Computed values

With GGA-PBEsol, we obtain for MgScIrPt (space group P4mm) a resistivity ρ at 300 K of 11.6 micro-ohm cm.